Computed values

Calculations on CdMnO2 (R-3m, no. 166) ((0001) biaxial strain, ε = -1.2%) with SevenNet-l3i5 (machine-learned potential) yield a total energy per atom referenced to zero strain of 2.013 meV per atom and a mean in-plane stress σ∥ (positive = tensile) of -2.154 GPa.